HfSn3Zr4N2 [Fmmm] by MACE-MPA-0 (machine-learned potential) -> softest optical mode frequency at q = 0 (negative if unstable) -79.76 cm-1
delta-Al3Pd2, (11-20) plane strained biaxially by +2%, remaining dimensions unchanged by HSE06 hybrid DFT -> softest optical mode frequency at q = 0 (negative if unstable) 133.2 cm-1
CuPb2S3 [Immm] by r2SCAN meta-GGA -> softest optical mode frequency at q = 0 (negative if unstable) -34.33 cm-1
Al2CuAgTe4 [I-4], +1% (100) biaxial strain by DFT (PBEsol) -> softest optical mode frequency at q = 0 (negative if unstable) 44.04 cm-1
hexagonal WSi2 [P6222], +2% biaxial strain in the (10-10) plane by AM05 -> softest optical mode frequency at q = 0 (negative if unstable) 147.3 cm-1
Mo5Ti2Ta [I4/mmm] by HISS -> softest optical mode frequency at q = 0 (negative if unstable) 114.5 cm-1
CaO3 [Aea2] by SevenNet-0 (machine-learned potential) -> softest optical mode frequency at q = 0 (negative if unstable) 119.3 cm-1
SiGe7 [P-4m2] by HSE12 -> softest optical mode frequency at q = 0 (negative if unstable) 77.23 cm-1